Simulation summary

OH* adlayer on Mo–Si-terminated tetragonal MoSi2(110), surface cell area 1.25 nm² by rev-vdW-DF2 (remark: not checked against measurements) -> average formation energy per adsorbed species at 0.8 per square nanometre, relative to H2O and H2 in the gas phase -0.86 eV, average formation energy per adsorbed species at 2.4 per square nanometre, relative to H2O and H2 in the gas phase -0.76 eV, average formation energy per adsorbed species at 5.6 per square nanometre, relative to H2O and H2 in the gas phase -0.78 eV
amorphous In-Ga oxide (In:Ga = 3:1), O atom (of a hydroxyl; neighbours In at 2.20 Å (which has 6 O), In at 2.27 Å (6 O), In at 2.37 Å (5 O); H at 0.977 Å; 0.98 Å from the defect) at interstitial H (charge +1; as a hydroxyl; nearest metals In at 2.5 Å, In at 2.7 Å, In at 2.7 Å, In at 2.9 Å and In at 3.2 Å) by r2SCAN with half a core hole (remark: such values missed their lab check; a learned potential made the glass) -> ΔE_onset (O K-edge XAS, relative to the same atom without the defect) 2.45 eV, O K-edge absorption centroid shift relative to the same atom without the defect 1.57 eV
interstitial Cl in amorphous In-Ga-Zn oxide (In:Ga:Zn = 3:1:1), at a site where it rests at charge -1 as a chloride ion, with Cl bonded to Ga at 2.35 Å, Ga at 2.68 Å, Fermi level at the conduction band minimum, against ½Cl2 by HISS (remark: a learned potential made the glass; not checked against measurements; one site in one model) -> charged-state formation energy (q = -1) -0.15 eV
O–H bond scission in adsorbed OH on Rh(211) with an O precoverage of 7.5 × 10^14 cm⁻², surface cell area 1.07 nm² by harmonic transition-state theory on RPBE//rev-vdW-DF2 -> 200 °C forward rate constant, log10(k/s⁻¹) 1.9, 300 °C forward rate constant, log10(k/s⁻¹) 3.8, 400 °C forward rate constant, log10(k/s⁻¹) 5.3, log10 of the reverse rate constant in s⁻¹ at 300 °C, per site at unit coverages 11.2
EtOH adsorbed on bare cubic TaN(100), distorted, adsorbed as the whole molecule, 0.65 per square nanometre by r2SCAN+rVV10 (remark: the thin slab distorts; the surface is metastable, as it has a lower form) -> surface deformation energy 0.09 eV, deformation energy of the adsorbate 0.05 eV, interaction energy between the deformed adsorbate and the deformed surface -1.42 eV, nonlocal dispersion contribution to the adsorption energy -0.30 eV
beta-Si3N4 [P6_3/m], P_Si–H_i, charge +1, spin 1/2, about C1 symmetry, nucleus: P with 4 N at 1.65 to 1.66 Å, part of the defect, 3.11 Å from the atom with the most spin by HSE06 (remark: this charge is never the stable one; the isotropic part lacks core polarization) -> ³¹P isotropic hyperfine interaction a_iso 1.85 MHz, ³¹P anisotropic hyperfine coupling constant b (A∥ = a + 2b) 1.56 MHz
reaction Mo(acac)* + O* → Mo(CH3C(O)CHC(CH2)O)* + OH* on Mo(111), acac: acetylacetonate by r2SCAN+rVV10//rev-vdW-DF2 (remark: this method puts whole depositions too far uphill) -> reaction energy for separately adsorbed reactants and products -0.07 eV
monoclinic ZrO2 [P2_1/c], N_O–H_i, charge +2, at a 3-fold site of O, C1 symmetry, local vibrational mode: the 2nd highest of 3, a bend or wag of H across its bond to N by r²SCAN -> H→D isotope shift of the defect's harmonic vibrational frequency -384.3 cm-1, harmonic frequency ratio r = ω(H)/ω(D) for deuterium substitution of the defect's hydrogen 1.357, isotopic shift in harmonic frequency on replacing the defect's ¹⁴N with ¹⁵N -2.1 cm-1, Δω_harm (¹⁶O → ¹⁸O at an O site 1.48 Å from the defect N) -2.8 cm-1
the aqueous cleavage of the Si-O bond of Si(OH)-O at a bridgehead of the cage Si(OSiH2O)3SiH (a cluster model of SiO2) by HF with H3O⁺, 3 further explicit waters, etchant at 1 mol/L, its parts already together, associative path by ωB97M-V/SMD//B3LYP-D4 (remark: this method missed its lab check) -> gas-phase electronic component of the free-energy barrier at 25 °C 2.9 kJ/mol, continuum solvation term of the activation Gibbs energy ΔG‡ at 25 °C -14.3 kJ/mol, ZPE contribution to ΔG‡ at 25 °C 17.3 kJ/mol, thermal enthalpy part of the Gibbs energy barrier at 25 °C -3.4 kJ/mol, entropy correction (-TΔS) to the Gibbs activation energy at 25 °C 67.4 kJ/mol
O vacancy near the interface of a-Al2O3 on In2O3(001) in the bixbyite (Ia-3) structure, 0.0 Å into the bixbyite In2O3 from interface 1, total charge +1, reaction: H in the O vacancy → the vacancy + H on a nearby anion by r2SCAN + transition-state theory with a kT/h prefactor (remark: one path at one site in one model; the products have a lower arrangement; not checked against measurements) -> log10 k_−1 (k_−1 in s⁻¹, reverse step, ZPE-corrected) at 125 °C 1.9, log10 k_−1 (k_−1 in s⁻¹, reverse step, ZPE-corrected) at 400 °C 6.6
•N≡Ga3 center near the SiO2 interface with polar GaN surfaces, 1.1 Å into the GaN from its (000-1) nitrogen-face interface with SiO2 (interface 2) by r²SCAN (remark: one site in one model; the same calculation in HSE06 failed its lab check on Si and SiC) -> ε(0/-1) − E_VBM, GaN 1.32 eV
amorphous phase of In-Ga-Zn-O with 3:2:1 cation stoichiometry, O atom (bonded to 2 In and 1 Ga; 2.63 Å from the defect) at interstitial H (charge -1; as H on metal; nearest metals Ga at 1.6 Å, In at 2.5 Å, In at 2.7 Å, Ga at 3.2 Å and Ga at 3.3 Å) by HSE06 on r2SCAN geometries (remark: such values missed their lab check; a learned potential made the glass; usually not the lowest form at this charge; includes a lasting rearrangement of the glass) -> ¹⁷O NMR quadrupolar coupling parameter C_Q 6.75 MHz
reduced-density amorphous InGaZnO4 (ρ = 5.24 g cm⁻³), Ga atom (bonded to 3 O and 1 H; to 4 O without the defect; 1.84 Å from the defect) at an O vacancy holding one H (charge +1; as H on metal; the missing O was bonded to 2 Ga and 1 Zn; nearest metals Ga at 1.7 Å, Ga at 1.8 Å, Zn at 3.4 Å, Ga at 3.9 Å and In at 3.9 Å) by LAK on r2SCAN geometries (remark: such values missed their lab check; a learned potential made the glass) -> gallium-71 quadrupolar coupling C_Q 33.4 MHz
adsorbate-free Ru(0001), band of the bend of CH bonded to two C and Ru (mixed with the bend of NH bonded to C and Ru; C-C stretch of CH bonded to two C and Ru; the 7th highest in wavenumber of 7 such; 5 modes per cell) at the reacting site after the step aniline → NHPh* + H* (aniline dissociates at a bond to H), cell area 1.0 nm² by PBEsol (remark: such values missed their lab check in r2SCAN+rVV10; the product may have lower forms) -> harmonic vibrational frequency (intensity-weighted average) 757 cm-1
Si [Fd-3m], platinum impurity on a silicon site at a pure-edge Lomer dislocation, Burgers vector 1/2⟨110⟩, line along ⟨110⟩, glide plane (001), core structure: 5/7 ring, one defect per 15.4 Å of line by r²SCAN (remark: the crystal between the cell's cores is strongly sheared) -> nearest-neighbour distance of Pt in the bulk, charge state 0 2.33 Å, Löwdin partial charge of Pt in the bulk for the 0 charge state 0.39 e, relaxation volume Ω_rel in the bulk for charge state 0 -2.2 Å3
adsorbate-free Co(0001), surface Co atom (bonded to 9 Co, and to Si of the adsorbate; 0.1 Å below the adsorbate-free surface's top heavy atom) beside reacted Si2Cl6 (split into Cl3Si2 (on Co) and 3 × Cl (on Co)), coverage = 1.19/nm2 by RPBE ΔSCF on r2SCAN+rVV10 geometries (remark: its lab check passed, but had no case like this; its calibration, in a metal, may not carry over; other products may be lower; about the mean of a spin-split line) -> binding energy E_b of the cobalt 2p3/2 level with respect to the Fermi energy after calibration to one experimental line 778.25 eV